DFT results

formula, symmetry, system, functional, remark, result
Co(CH2CHCH2)(CO)3 adsorbed on Co(0001), -, -, rev-vdW-DF2, -, shortest bond from adsorbate Co to surface Co 2.40 Å; shortest bond from adsorbate C to surface Co 1.91 Å; shortest bond from adsorbate H to surface Co 1.84 Å; shortest bond from adsorbate O to surface Co 2.15 Å; longest Co-C bond length within the adsorbate 2.30 Å; longest C-C bond length within the adsorbate 1.47 Å
*CH3N(CH3)CH2CH2NCH3 → *CH3N(CH3)CH2CH2NCH2 + *H on the Ni/Si-terminated NiSi(111) facet, -, -, r²SCAN+rVV10//rev-vdW-DF2, the same calculation in rev-vdW-DF2 missed its lab check, activation barrier from the adsorbed reactant 0.77 eV
alpha-quartz SiO2, P3221, "Hg on Si's site, net spin 1 μB at charge -1 and 0 μB at charge -2, in a metastable form at charge -1", HISS, this method missed its lab check, transition level above valence band (-1/-2) 4.18 eV; transition level below conduction band (-1/-2) 4.79 eV
aqueous oxidation of the Si-H bond of SiH(SiH3)2-H (a cluster model of silicon) by H2O2 with HCl, -, "3 further explicit waters, etchant at 1 mol/L, its parts already together, one-step oxidation", r²SCAN-D4/SMD//B3LYP-D4, this method missed its lab check, "Gibbs energy barrier at 25 °C (largest rise from the reactants or any minimum reached first) 86.3 kJ/mol; log10 of the Eyring rate per bond in s⁻¹ (25 °C, 1 mol/L of preassociated etchant) -2.3"